Calculated properties

formula  symmetry  functional  result
hexagonal C₃GeTa₄(101̄2) surface  P6₃/mmc  r²SCAN  work function φ 3.82 eV
tetragonal GeHgIn₂N₄  I4̄2m  r²SCAN  shear modulus G 61 GPa; modulus of elasticity 160 GPa